Q: What does PBEsol+DMFT give for a Zn_{Ni} center in AuNi₄Sc [F4̄3m, no. 216] (doped with 25% zinc)?
A: The largest screened d-shell local moment in the paramagnetic phase is 0.073 μ_B and the max. instantaneous d moment is 0.979 μ_B.

Q: What does PBEsol give for a (100) thin film of Pt₃Ti (t ≈ 8 Å, outermost Pt atoms replaced with Ir)?
A: The work function Φ is 4.84 eV.

Q: What does MACE-MPA-0 (machine-learned potential) give for Ta₄CN [C2/m, no. 12]?
A: The K0 is 277 GPa.

Q: What does SevenNet-l3i5 (machine-learned potential) give for PbZrCaSrO₆ [R3, no. 146]?
A: The Debye temperature (elastic) is 413.0 K.

Task: estimate the r²SCAN result for a neutral Hᵢ center in GeSb₂S₄ [R3m, no. 160] (28-atom host supercell, chemical potentials taken from the elemental phases) (remark: doubtful: it includes the strain energy of another functional's geometry).
Answer: E_form 0.61 eV

Q: What does r²SCAN give for a Sb_{Mg} center in calcium titanate-type Al₂MgO₄ (1/10 substitution)?
A: The total spin magnetic moment of the cell is 1 μ_B and the maximum atom-resolved spin moment is 0.205 μ_B.

Q: What does MS-PBEl give for CdAg₂SiTe₄ [I4̄2m, no. 121]?
A: The harmonic average of the effective mass of holes over crystal directions is 0.179 m₀.

Task: estimate the HISS result for WSrO₄(010) surface [Cmc2₁, no. 36] (thickness t = 14.5 Å).
Answer: calculated band gap Eg 4.47 eV

Q: What does HSE06 give for a neutral Ag_{Al} center (site 2 of 3) in Al₅Ag₇Y [C2, no. 5] (26-atom host supercell, chemical potentials taken from the elemental phases) (remark: doubtful: it includes the strain energy of another functional's geometry)?
A: The E_form is 0.38 eV.

Task: estimate the PET-OMat-S+D3(BJ) (machine-learned potential) result for a neutral V_{Pb} center (3-fold site) in ZnPbS₂ [P3m1, no. 156] (32-atom host supercell, chemical potentials taken from the elemental phases).
Answer: E_form 3.14 eV

Task: estimate the PBEsol result for a Mn_{Au} center (next to 9 Au and 3 Sn) in zeta′-SnAu₅ (1/20 substitution) (remark: doubtful).
Answer: density of states within about 0.4 eV of the Fermi energy 0.304 states/eV per atom and total spin magnetic moment of the cell 4.663 μ_B

Task: estimate the PBEsol result for Au₂RhSc [I4̄m2, no. 119].
Answer: V/N 16.3 Å³/atom

Task: estimate the HSE06 result for the (010) surface of Pt5NiGeSi2 [Amm2] (11.5 Å film).
Answer: calculated band gap Eg 0.00 eV

Task: estimate the HSE06 result for a Rb_{Ba} center in Au₂Ca₂Ba [Cmc2₁, no. 36] (1/6 substitution).
Answer: density of states within about 0.4 eV of the Fermi energy 0.558 states/eV per atom

Task: estimate the HSE06 result for a Cr_{Si} center in Mg₂SiO₄ [P3̄m1, no. 164] (1/6 substitution) (remark: doubtful: it includes the strain energy of another functional's geometry).
Answer: substitutional energy 3.60 eV

Task: estimate the HISS result for CoFe₄Si [P4/mmm, no. 123].
Answer: calculated band gap Eg 0.00 eV

Task: estimate the r²SCAN result for Ni₃Mn(0001) surface [P6₃/mmc, no. 194] (thickness t = 4.0 Å).
Answer: magnetization M 1.51 Bohr magnetons per atom

Task: estimate the HISS result for the (010) surface of YWN3 [Pmc21] (5.9 Å film).
Answer: electron affinity χ 3.52 eV

Q: What does rSCAN give for the (010) surface of Sc2Zr2O7 [C2/m] (13.3 Å film)?
A: The electron affinity χ is 2.74 eV.

Task: estimate the HSE06 result for Ga8P7As [Fmm2].
Answer: calculated max. energy gap near EF 2.172 eV and calculated E_LUMO − E_HOMO 2.172 eV

Task: estimate the r²SCAN result for FeMn2Pd2Ni3 [P2/m] (remark: not the ground state).
Answer: calculated band gap Eg 0.00 eV

Q: What does HSE06 give for an Yb_{Sc} center in IrSc₂O₆ [P4₂/mnm, no. 136] (1/8 substitution)?
A: The density of states within about 0.4 eV of the Fermi energy is 0.299 states/eV per atom.

Task: estimate the optPBE-vdW result for Ta3B4 [Immm].
Answer: density of states within about 0.4 eV of the Fermi energy 0.275 states/eV per atom

Q: What does HSEsol give for BiIn₂SbO₄ [P2/m, no. 10]?
A: The calculated band gap Eg is 0.00 eV.

Task: estimate the MS1 result for Ti₃ZrN₂(010) surface [Amm2, no. 38] (thickness t = 3.5 Å).
Answer: work function Φ 3.72 eV

Task: estimate the MACE-MPA-0 (machine-learned potential) result for Ta₂SrO₆ [P3̄1m, no. 162].
Answer: heat of formation -3.20 eV per atom

Task: estimate the r²SCAN+D3(BJ)-ATM result for Al₁₁NbTi₄ [P4mm, no. 99].
Answer: density of states within about 0.4 eV of the Fermi energy 0.396 states/eV per atom

Task: estimate the HSE06 result for Cu₅RuTi₆(010) surface [Cmm2, no. 35] (thickness t = 19.6 Å) (remark: doubtful: it includes the strain energy of another functional's geometry).
Answer: E_surf 1.80 J/m²

Q: What does PET-OMAD-S (machine-learned potential) give for Ga2In2B2AsSb5 [Pmm2]?
A: The speed of sound (longitudinal, polycrystalline) is 4.138 km s⁻¹, the polycrystalline transverse sound velocity is 2.277 km s⁻¹ and the Debye temperature (elastic) is 257.6 K.

Task: estimate the HSE06 result for a Cu_{In} center (11-fold site) in In₃Ni₂ [P3̄m1, no. 164] (1/18 substitution) (remark: doubtful).
Answer: substitutional energy 0.74 eV

Task: estimate the LDA result for CoMgK₂H₆(112̄0) surface [P3̄m1, no. 164] (thickness t = 8.6 Å).
Answer: work function Φ 2.65 eV

Q: What does r²SCAN give for an In_{Si} center in beta-ZrSi (1/12 substitution)?
A: The density of states within about 0.4 eV of the Fermi energy is 0.315 states/eV per atom.